{"formula": "CuScSe2", "sg": "P21/c", "xc": "r2SCAN meta-GGA", "electron effective mass m* [m0]": 1.00}
{"formula": "KPb2LaSe4", "sg": "P2/m", "xc": "r2SCAN+rVV10", "electron effective mass m* [m0]": 0.41}
{"formula": "RbCrTeO6", "sg": "P312", "xc": "r2SCAN meta-GGA", "electron effective mass m* [m0]": 37.00}
{"formula": "CaMg2Ti2O7", "sg": "Cmc21", "xc": "r2SCAN meta-GGA", "electron effective mass m* [m0]": 1.10}